[vdW-DF2] CsRhSe2 (space group P-3m1): electron effective mass m* = 0.43 mₑ
[TASK] HgSnSe(11-20) surface (space group P3m1), 8.3 Å film: conduction band minimum below the vacuum level = 2.83 eV
[PET-OMat-S (machine-learned potential)] Li2CaMgCl6 (space group R3), Zn_Mg defect, 1 in 4: substitution energy E_sub = 2.44 eV
[DFT-r2SCAN] Sc3Ir2In3 (space group P-62m), V_Sc (q = 0) defect, 24-atom cell, from the pure elements (remark: doubtful): ΔE_f = 3.94 eV